- Al5CuS8 thiospinel: r2SCAN+rVV10 calculated density 3.09 g/cm³, E_compound − E_competing phases -18 meV per atom, cohesive energy Ec 4.58 eV per atom [observed: Cu0.5Al2.5S4 (alloy, spinel, Fd-3m): density = 3.06 g/cm³ (X-ray density)]
- MgNiP2O7 in C2: r2SCAN+U maximum longitudinal piezoelectric strain coefficient 2.5 pC/N, maximum longitudinal piezoelectric constant e33 0.22 C/m², largest transverse piezoelectric stress coefficient e31,f of a film clamped in plane 0.53 C/m², hydrostatic piezoelectric strain constant 0.4 pC/N, minimum principal piezoelectric strain coefficient for a field along the polar axis -0.9 pC/N, maximum shear piezoelectric coefficient 6.8 pC/N
- tetragonal Mg3Li2Si2 in No. 105, gap: own, wavelength: 589, thickness: 500: r2SCAN with independent particles and r2SCANh's gap polarization-dependent absorption edge shift 0.27 eV, absorption coefficient at 589 nm 4.13 per μm, maximum theoretical power conversion efficiency (PCE) of a solar absorber layer 500 nm thick 9.2 %, high-frequency dielectric constant ε∞ in the independent-particle approximation 13.60
- monoclinic Mg2BiO4 in No. 12: hybrid DFT (HSE06) calculated VBM–CBM gap 0.53 eV
- orthorhombic Bi5Pd3Sr2 in No. 72: r2SCAN+rVV10 magnetic moment 0.00 μ_B/atom
- orthorhombic Ga3In2As3S3 in No. 25: hybrid DFT (HSE06) calculated VBM–CBM gap 1.66 eV
- cubic Fe2CaO4 in No. 227: r2SCAN+U volume per atom 12.2 Å3/atom
- hexagonal Rb2Te2 in No. 189: r2SCAN+rVV10 magnetic moment 0.00 μ_B/atom